Simulation summary

We ran r2SCAN on Co on Si's site in 4H-SiC (space group P63mc) (on the hexagonal site of Si, net spin 1 μB at charge 0 and 2 μB at charge -1, in a metastable form at charge -1) (remark: such energies were too low in their lab check) and found that its vertical luminescence energy for conduction-band electron capture, initial defect charge 0 is 1.01 eV, its vertical absorption energy for exciting an electron from the defect at charge -1 to the conduction band is 1.67 eV, its photon energy of vertical emission on hole capture at charge -1, if radiative is 0.94 eV and its vertical absorption energy for exciting a valence band electron to the defect at charge 0 is 1.60 eV.
We ran r2SCAN on a substitutional Os impurity at the Si site in β-Si3N4 (μ_tot(q = +1) = 1 μB, μ_tot(q = 0) = 0 μB) (remark: such energies were too low in their lab check) and found that its vertical luminescence energy for conduction-band electron capture, initial defect charge +1 is 3.25 eV, its vertical absorption energy for exciting an electron from the defect at charge 0 to the conduction band is 4.53 eV, its photon energy of vertical emission on hole capture at charge 0, if radiative is 0.46 eV and its vertical absorption energy for exciting a valence band electron to the defect at charge +1 is 1.74 eV.
We ran HSE06 on a Hf interstitial in monoclinic HfO2 (space group P21/c, monoclinic) (μ_tot(q = +3) = 1 μB, μ_tot(q = +2) = 0 μB) (remark: the host also self-traps holes; such energies were too low in their lab check) and found that its photon energy of vertical emission on hole capture at charge +2, if radiative is 3.11 eV and its vertical absorption energy for exciting a valence band electron to the defect at charge +3 is 4.70 eV.
When a substitutional Au dopant in Si (μ_tot(q = +1) = 2 μB, μ_tot(q = 0) = 1 μB) is calculated with HISS (remark: the spin is unsure; such values missed their lab check), the vertical luminescence energy for conduction-band electron capture, initial defect charge +1 is 0.93 eV, the vertical absorption energy for exciting an electron from the defect at charge 0 to the conduction band is 1.21 eV, the photon energy of vertical emission on hole capture at charge 0, if radiative is 0.21 eV and the vertical absorption energy for exciting a valence band electron to the defect at charge +1 is 0.49 eV.
We ran HISS on a substitutional Te impurity at the O site in monoclinic ZrO2 (space group P21/c, monoclinic) (4-fold Zr-coordinated O site, mean distance 2.21 Å, total magnetic moment 1 μB for q = +5 and 0 μB for q = +4, metastable configuration for q = +5) (remark: it has rearranged away from the named sites; one charge is never the lowest (negative U); an unsure charge correction; the host also self-traps holes; such values missed their lab check) and found that its photon energy of vertical emission on hole capture at charge +4, if radiative is 0.27 eV and its vertical absorption energy for exciting a valence band electron to the defect at charge +5 is 2.46 eV.
When a substitutional Pt impurity at the Si site in alpha-quartz SiO2 (space group P3221, trigonal) (μ_tot(q = +1) = 1 μB, μ_tot(q = 0) = 2 μB) is calculated with HISS (remark: the spin is unsure; a lower electronic state was found; such values missed their lab check), the vertical luminescence energy for conduction-band electron capture, initial defect charge +1 is 5.70 eV, the vertical absorption energy for exciting an electron from the defect at charge 0 to the conduction band is 8.36 eV, the photon energy of vertical emission on hole capture at charge 0, if radiative is 0.61 eV and the vertical absorption energy for exciting a valence band electron to the defect at charge +1 is 3.27 eV.
When interstitial H neighboring a substitutional Li impurity at the Ga site in GaN (μ_tot(q = 0) = 1 μB, μ_tot(q = -1) = 0 μB) is calculated with HSE06 (remark: such energies were too low in their lab check), the vertical luminescence energy for conduction-band electron capture, initial defect charge 0 is 1.96 eV and the vertical absorption energy for exciting a valence band electron to the defect at charge 0 is 1.26 eV.
When a substitutional Se impurity at the O site in InGaZnO4 (space group P2/m, monoclinic) (ordered-cation cell, O site, neighbours 1 Ga + 3 In, d_avg = 2.15 Å, M = 1 μB (q = +3), M = 0 μB (q = +2), metastable at q = +2) is calculated with HISS (remark: it has rearranged away from the named sites; one charge is never the lowest (negative U); an unsure charge correction; such values missed their lab check), the vertical luminescence energy for conduction-band electron capture, initial defect charge +3 is 1.04 eV and the vertical absorption energy for exciting a valence band electron to the defect at charge +3 is 3.01 eV.
When Mn on Si's site in zinc-blende SiGe (space group F-43m) (an ordered alloy, net spin 4 μB at charge -1 and 5 μB at charge -2) is calculated with HSE06 (remark: such energies were too low in their lab check), the vertical luminescence energy for conduction-band electron capture, initial defect charge -1 is 0.32 eV, the vertical absorption energy for exciting an electron from the defect at charge -2 to the conduction band is 0.50 eV, the photon energy of vertical emission on hole capture at charge -2, if radiative is 0.59 eV and the vertical absorption energy for exciting a valence band electron to the defect at charge -1 is 0.77 eV.